Task: estimate the r2SCAN result for NaLaHfSnO<sub>6</sub> [No. 146].
Answer: static dielectric constant 43.5

Q: What does PBEsol give for LuAgF4 [P4/mmm]?
A: The static dielectric constant is 9.6.

Q: What does r2SCAN give for Y<sub>2</sub>InCu<sub>3</sub>O<sub>6</sub> [No. 12]?
A: The highest zone-centre vibration of the computed cell is 673.1 cm⁻¹ and the energy of mixing from YCuO2 and InCuO2 in the R-3m structure is 22.80 meV/atom.

Task: estimate the r2SCAN result for Ag2Au2Al [C2/m].
Answer: bulk modulus 116 GPa

Task: estimate the HSE06 result for Mg<sub>2</sub>Pb<sub>5</sub>Se<sub>2</sub>Te<sub>5</sub> [No. 160].
Answer: calculated band gap 0.52 eV

Task: estimate the PBEsol result for BaCaAg<sub>2</sub>As<sub>2</sub> [No. 164] ((11-20) biaxial strain, ε = -2%).
Answer: energy relative to the unstrained cell 6.906 meV/atom and mean in-plane stress, positive in tension -2.317 GPa

Task: estimate the HSE06 result for CaCdAsH [No. 186] (ε_[11-20] = +1.5%, uniaxial).
Answer: calculated smallest direct gap 1.822 eV, energy relative to the unstrained cell 1.149 meV/atom and uniaxial stress, positive in tension 1.225 GPa

Q: What does PBEsol give for Cd3Zn3S2Te4 [P3m1] (+3.38% shear strain between [1-100] and [0001])?
A: The energy relative to the unstrained cell is 1.393 meV/atom and the shear stress is 0.482 GPa.

Q: What does MACE-MPA-0 (machine-learned potential) give for RbO [Cmce]?
A: The volume is 23.5 Å³/atom.

Task: estimate the r2SCAN result for Cu<sub>2</sub>InAlSe<sub>4</sub> [No. 82].
Answer: calculated band gap 0.69 eV

Q: What does PBEsol give for GaAl2Sb3 [P31m] (remark: without LO-TO splitting)?
A: The highest zone-center phonon frequency is 315 cm-1.

Q: What does r2SCAN give for Tl<sub>2</sub>ZrF<sub>6</sub> [No. 164] (+3% biaxial strain parallel to (0001), zero out-of-plane strain)?
A: The lowest optical phonon at the zone centre (negative if imaginary) is -28.18 cm⁻¹, the mean electronic relative permittivity is 2.801, the long-wavelength refractive index (mean over directions) is 1.674 and the birefringence (extraordinary less ordinary index) is -0.038.

Task: estimate the LDA result for Sr2CaTe3 [P-3m1].
Answer: volume 33.2 Å³/atom

Task: estimate the HSE06 result for GaAl<sub>2</sub>P<sub>2</sub>Sb [No. 119] (ε_[001] = -2.4%, uniaxial).
Answer: calculated smallest direct gap 1.704 eV

Q: What does PET-MAD-S 1.6 (machine-learned potential) give for SrPtGe<sub>3</sub> [No. 107] (uniaxial strain ∥ [001]: +3.6%, transverse dimensions constant)?
A: The energy relative to the unstrained cell is 10.22 meV/atom and the uniaxial stress, positive in tension is 4.303 GPa.

Task: estimate the LDA result for SnHgTeSe [No. 8].
Answer: mean electron effective mass 0.28 m_e

Q: What does r2SCAN give for Ag<sub>2</sub>CdGeS<sub>4</sub> [No. 82]?
A: The formation energy is -0.46 eV/atom.

Task: estimate the rVV10 result for HfZrPtSe<sub>6</sub> [No. 156] ((0001) biaxial strain, ε = +1%) (remark: without LO-TO splitting).
Answer: highest zone-center phonon frequency 240 cm-1

Task: estimate the HSE06 result for palmierite-type Ba<sub>3</sub>Nb<sub>2</sub>O<sub>8</sub> [No. 166] (-2.4% biaxial strain parallel to (0001), zero out-of-plane strain).
Answer: calculated smallest direct gap 6.393 eV

Q: What does PBE0 give for 3R-CuInO<sub>2</sub> (+2.4% shear deformation between [0001] and [1-100])?
A: The calculated smallest direct gap is 3.398 eV, the energy relative to the unstrained cell is 0.467 meV/atom and the shear stress is 0.455 GPa.

Task: estimate the PET-OMat-S (machine-learned potential) result for Hf2ZnN [P63/mmc].
Answer: volume 15.8 Å³/atom

Task: estimate the r2SCAN result for In<sub>4</sub>NAs<sub>3</sub> [No. 156].
Answer: calculated band gap 0.00 eV

Q: What does PET-OMAD-S+D3(BJ) (machine-learned potential) give for CuAuC<sub>8</sub>N<sub>6</sub> [No. 8] (remark: doubtful: it relaxed to a cell whose proportions differ from the given one's by over 8%)?
A: The formation energy is 0.56 eV/atom.

Q: What does optB88-vdW give for Cd<sub>4</sub>ZnSe<sub>5</sub> [No. 119]?
A: The formation energy is -0.61 eV/atom.

Q: What does HSE06 give for CaIr<sub>2</sub>SiSn [No. 107]?
A: The density of states within about 0.2 eV of the Fermi level is 0.223 states/eV per atom, the shear modulus (Hill average) is 73.46 GPa, the Young's modulus (Hill average) is 183.8 GPa, the elastic constant C11 is 243.1 GPa, the elastic constant C12 is 89.80 GPa and the elastic constant C13 is 73.15 GPa.

Q: What does r²SCAN+rVV10 give for FeNiP [No. 189] (+1.8% shear deformation between [11-20] and [0001])?
A: The calculated band gap is 0.00 eV.

Task: estimate the HSE06 result for CoZnSi [P21/m] (on the lattice of CoAlSi).
Answer: density of states within about 0.2 eV of the Fermi level 0.306 states/eV per atom

Task: estimate the PBEsol result for BaLaNi<sub>2</sub>P<sub>2</sub> [No. 164] (remark: without LO-TO splitting).
Answer: highest zone-center phonon frequency 318 cm-1

Q: What does WC give for RbSnTe2F [#11] (at the lattice parameters of RbSnSe2F)?
A: The density of states within about 0.2 eV of the Fermi level is 0.247 states/eV per atom.

Task: estimate the HSE06 result for Sr4CdHgAs4 [Cm] (+1% biaxial strain in the (001) plane, other dimensions held).
Answer: calculated band gap 0.82 eV

Q: What does B1WC give for TaNiGa [No. 216] (+2% biaxial strain parallel to (001), zero out-of-plane strain)?
A: The calculated smallest direct gap is 0.665 eV, the energy relative to the unstrained cell is 15.02 meV/atom and the mean in-plane stress, positive in tension is 8.174 GPa.

Q: What does r2SCAN give for CaYC<sub>4</sub> [No. 65] (ε_[001] = +2%, uniaxial)?
A: The density of states within about 0.2 eV of the Fermi level is 0.148 states/eV per atom, the energy relative to the unstrained cell is 2.794 meV/atom and the uniaxial stress, positive in tension is 2.899 GPa.